| Crystal | Symmetry | Case | Method | Remark | Result |
|---|---|---|---|---|---|
| diamond cubic silicon | Fd-3m | substitutional tin complexed with substitutional zinc, charge -1, spin 1/2, about C3v symmetry, nucleus: Si with 4 Si at 2.35 to 2.36 Å, 7.67 Å from the atom with the most spin, mean of 3 alike | HSE06 | the isotropic part lacks core polarization | eigenvalue of A(²⁹Si) closest to zero -7.21 MHz; ²⁹Si hyperfine parameter A2 (principal values ordered by magnitude) -7.49 MHz; ²⁹Si principal hyperfine coupling constant of largest magnitude -12.7 MHz |
| an isolated pair of neutral B and Rb atoms | - | lowest electronic state found, head-on collision, by centre-of-mass energy | scalar-relativistic ωB97M-V | not checked against measurements | minimum interatomic separation R_min in a collision at 1 eV 1.944 angstrom; minimum interatomic separation R_min in a collision at 3 eV 1.713 angstrom; minimum interatomic separation R_min in a collision at 10 eV 1.374 angstrom; minimum interatomic separation R_min in a collision at 30 eV 1.097 angstrom; minimum interatomic separation R_min in a collision at 100 eV 0.818 angstrom; minimum interatomic separation R_min in a collision at 300 eV 0.572 angstrom |
| amorphous InGaZnO4 of low density (4.75 g/cm³) | - | hydroxyl's O at interstitial H (charge -1; with two electrons trapped on metals) | LAK on r²SCAN geometries | such values missed their lab check; a learned potential made the glass; some sites may ionize in a larger cell; some sites include a lasting rearrangement of the glass; most sites are probably less stable than at charge +1 | size of the quadrupole coupling C_Q of ¹⁷O (mean over the 5 sites where it's bonded to 1 In, 1 Ga and 1 Zn) 6.75 MHz; ¹⁷O NMR quadrupolar coupling magnitude abs(C_Q), averaged over the 6 sites with 1 O–In and 1 O–Zn bonds each 6.22 MHz; ¹⁷O NMR quadrupolar coupling magnitude abs(C_Q), averaged over the 3 sites with 1 O–In and 2 O–Zn bonds each 6.65 MHz |
| Ga-Zn-O in the amorphous phase (Ga:Zn at. ratio 1:1) | - | Ga atom (bonded to 4 O; 2.55 Å from the defect) at interstitial H (charge -1; as a hydroxyl; nearest metals Zn at 2.5 Å, Ga at 2.6 Å, Zn at 2.6 Å, Zn at 2.6 Å and Zn at 2.6 Å) | r2SCAN | such values missed their lab check; a learned potential made the glass; it may ionize in a larger cell; metals trap two of the electrons, and in HSE06 such forms are almost never as stable as charge +1; includes a lasting rearrangement of the glass | ⁷¹Ga quadrupolar coupling constant C_Q -15.5 MHz; EFG asymmetry parameter η 0.63 |
| solid C20H28N8Si (SMILES Cc1cc(C)n([Si](n2nc(C)cc2C)(n2nc(C)cc2C)n2nc(C)cc2C)n1) | - | molecular solid crystallizing in P-1, primitive cell containing 4 formula units | rev-vdW-DF2 | this method missed its lab check on differences between like compounds; this functional's sublimation energies depend on the pseudopotentials | E_sub (no ZPE or thermal corrections) 150.1 kJ/mol; sublimation enthalpy at 298 K from the static energy with a −2RT correction 145.2 kJ/mol; energy required to separate the crystal into isolated molecules frozen at their crystal geometry 159.3 kJ/mol; monomer relaxation energy E(optimized) − E(crystal geometry) -9.2 kJ/mol |
| Mo on Ta's site in amorphous Ta50N32O18 | - | mean over sites | PBEsol on r²SCAN geometries | not checked against measurements; a learned potential made the glass; the electronic state varies in some hops; sites were chosen for an easy hop of the host's atom | ΔE‡ for the hop into a neighboring Ta vacancy 1.53 eV |
| rocksalt zirconium nitride | Fm-3m | single-crystalline, (111) top surface, I ∥ [10-1], specularity parameter p = 0 at all surfaces | r²SCAN + a Boltzmann size-effect model | not checked against measurements; its bulk resistivity comes from a calculation that missed its lab check; the phonons aren't converged | line resistivity at 295 K (5 nm CD, aspect ratio 1) 27.5 μΩ·cm; line resistivity at 295 K (10 nm CD, aspect ratio 1) 20.4 μΩ·cm; line resistivity at 295 K (20 nm CD, aspect ratio 1) 17.1 μΩ·cm |
| AlN, layered hexagonal, buckling suppressed by constraint, cation-site dopants Mg (16.7%) and Ta (8.33%) | - | in-plane lattice fixed to that of wurtzite (0001) at 0% biaxial strain, one Al36Mg8Ta4N48 special quasirandom structure | r²SCAN+rVV10 | not checked against measurements | a-axis lattice parameter 3.180 angstrom; cell length c 4.429 angstrom |
| the second intermediate in the aqueous cleavage of the Si-N bond of Si(NHSiH3)(OH)2-NHSiH3 (a cluster model of silicon nitride) by water | - | 3 further explicit waters, in pure water, associative path; at this point: adduct | B3LYP-D4/C-PCM | - | Si–N_LG distance (LG: leaving group) 2.070 angstrom |
| gaseous IrCp | - | name: (cyclopentadienyl)iridium | ωB97M-V without VV10//ωB97X-D3(BJ) | - | permanent dipole moment (PDM) 0.77 D |
| α-cristobalite SiO2(101) with 4.9 single silanols per nm² | - | reaction O-MoCl4* + AlHMe2 → O-MoHCl3* + AlMe2Cl (ligand swap with a co-reactant; following O-H* + MoCl5 → O-MoCl4* + HCl; the grafted Mo is bonded to one O of the surface), 1.63 nm² cell | HSE06-D3(BJ)//r²SCAN+rVV10 with a ωB97M-V cluster correction | not checked against measurements; a lower path may exist | activation energy from the adsorbed state 0.03 eV; apparent barrier referenced to separated reactants -1.77 eV; energy barrier of the reverse surface reaction, from adsorbed products 0.41 eV; overall energy barrier including desorption (largest rise from any state to a later one) 1.14 eV |
| wurtzite aluminum nitride | - | carbon at an interstitial site, charge 0, spin 1, about Cs symmetry, nucleus: C with 1 N at 1.31 Å and 3 Al at 1.91 to 2.27 Å, part of the defect and with the most spin | DD-PBE0 on HSE06 geometries | the ground state is unsure | ¹³C isotropic hyperfine parameter a_iso 9.19 MHz; dipolar ¹³C hyperfine coupling constant T (A∥ = a_iso + 2T) -20.4 MHz; spin density integrated over the atom's Voronoi cell 0.801 electrons |
| surface reaction HI* + Cl* → HCl* + I* on the Cu(111) surface | - | - | harmonic transition-state theory on RPBE//rev-vdW-DF2 | no saddle, as the path falls straight to the products | log10 of the forward rate constant in site⁻¹ s⁻¹ at 200 °C and unit coverages 12.3; log10 of the forward rate constant in site⁻¹ s⁻¹ at 300 °C and unit coverages 12.1; log10 of the forward rate constant in site⁻¹ s⁻¹ at 400 °C and unit coverages 12.0; log10 of the backward rate constant in site⁻¹ s⁻¹ at 300 °C and unit coverages 5.6 |
| clean W(110) | - | H2O adsorbed on a full inhibitor layer of hexamethyldisilazane (bound by SiMe3(NHSiMe3) → Si2C6H18N* + ½ H2; 2.0 per nm²), surface cell area 1.48 nm² | r²SCAN+rVV10 | includes a rearrangement of the surface; some of the layer's molecules broke further as it was packed | Δμ per cell on adsorption (positive for positive end outward) -0.03 e Å; Δφ on adsorption 0.04 eV; vibrational zero-point term in the adsorption energy 0.10 eV; entropy of adsorption in the harmonic approximation at 250 °C and 1 bar -159 J/(mol K) |
| loss of one H atom from adsorbed Si2H6 to the Mo(110) surface, leaving SiH3SiH2* and H*, at a chlorine precoverage of 5.3 atoms per nm² | - | supercell area of 1.12 nm² | harmonic transition-state theory on optB88-vdW//rev-vdW-DF2 | the same calculation in rev-vdW-DF2 missed its lab check on clean surfaces' barriers; an adsorbate has partly split; it may split as it lands | log10 kf(200 °C) in s⁻¹ 12.3; log10 kf(300 °C) in s⁻¹ 12.4; log10 kf(400 °C) in s⁻¹ 12.6 |
| Li2Pd | P6/mmm | r2SCAN structure | PBEsol | the lattice has imaginary phonons at 295 K in one or more functionals | mean Fermi velocity vF 8.93 ×10⁵ m/s |
| neutral P atom interacting with a neutral Mn atom in vacuum | - | lowest state found, positive when the dipole vector (− to +) points toward Mn | scalar-relativistic r²SCAN | - | net electric dipole at a pair distance of 0.2 Å -3.91 D; net electric dipole at a pair distance of 0.25 Å -0.80 D; net electric dipole at a pair distance of 0.3 Å -1.28 D; net electric dipole at a pair distance of 0.35 Å -1.06 D; net electric dipole at a pair distance of 0.4 Å -1.07 D; net electric dipole at a pair distance of 0.45 Å 0.69 D |
| the gas-phase reaction Al(C2H5)2I → AlH(C2H5)I + C2H4 | - | - | transition-state theory on CCSD(T)//PBE0-D3(BJ) with Lindemann falloff | the same calculation in ωB97M-V missed its lab check on main-group rates | log10 of the rate constant in s⁻¹ at 300 °C in 100 Pa of N2 -0.1 |
| gas-phase dissociative electron attachment e⁻ + Zn(allyl)Cl → Zn(allyl) + Cl⁻ | - | - | PBE0-D3(BJ)//ωB97X-D3(BJ) | not checked against measurements | thermochemical threshold Eth(0 K) 0.94 eV |
| OsTiP | P-62m | DFT-r2SCAN optimised crystal structure | LAK + Boltzmann transport with a constant relaxation time | the same calculation in r2SCAN missed its lab check on Hall coefficients for a constant mean free path; a component's sign depends on the scattering that is assumed; so anisotropic that a polycrystal's value can lie far from the mean | initial slope dρ_H/dB of the ordinary Hall resistivity for B ∥ a at 295 K (negative if electron-like) -0.385 ×10⁻¹⁰ m³/C; ordinary weak-field Hall coefficient at 295 K with the field along the c axis (negative for electron-like carriers) 7.83 ×10⁻¹⁰ m³/C; orientation-averaged normal Hall coefficient at 295 K (low field, negative for n-type conduction) 2.35 ×10⁻¹⁰ m³/C |
| wurtzite Zn0.67Mg0.33O with Ce on 4.17% of the cation sites and compensating vacancies on 4.17% of the cation sites | - | stress-free, one quasi-random Zn28Mg16Ce2O48 cell, single domain | PBEsol | the same calculation in r2SCAN+rVV10 missed its lab check | d33 piezoelectric coefficient 21.4 pm/V; d31 piezoelectric coefficient -8.7 pm/V; d15 piezoelectric coefficient -9.6 pm/V; effective thin-film piezoelectric constant d33,f, clamped in plane, along c 9.91 pm/V |
| β-Si3N4(0001) with 6.0 NH2 and 6.0 NH per nm² | - | etch step (*N)2(*NH)Si(OCH3) + HF(g) → (*N)2SiF(OCH3)···*NH2 (HF adding across the Si-N back bond (to *NH)), 1.50 nm² cell | r²SCAN+rVV10 | not checked against measurements | adsorption energy of the pre-reaction complex (negative if exothermic) -0.77 eV; reaction energy from separated reactants to product 0.31 eV; E(product) − E(separated reactants) at the best site found 0.20 eV |
| In-Zn-O in the amorphous phase (In:Zn at. ratio 1:2) | - | O atom (bonded to 2 In and 2 Zn; 3.05 Å from the defect) at an O vacancy holding one H (charge +1; as H on metal; the missing O was bonded to 2 In and 2 Zn; nearest metals Zn at 1.9 Å, In at 2.1 Å, In at 2.3 Å, Zn at 2.9 Å and Zn at 3.5 Å) | LAK on r²SCAN geometries | such values missed their lab check; a learned potential made the glass | ¹⁷O quadrupole coupling C_Q (eQV_zz/h) 1.78 MHz |
| gas-phase dissociation SnH3(OMe)⁻ → SnH3 + OCH3⁻ | - | - | ωB97M-V//ωB97X-D3(BJ) | not checked against measurements; the ion is at best metastable | ΔE of dissociation at 0 K 1.74 eV |